First-principles data

We ran DFT-PBEsol on PbAlGeH (P3m1) (+3% uniaxial deformation along [0001]) and found that its density of states within about 0.2 eV of the Fermi energy is 0.125 states/eV per atom, its E(ε) − E(0) is 2.019 meV atom⁻¹ and its uniaxial stress (+ tensile, − compressive) is 1.061 GPa.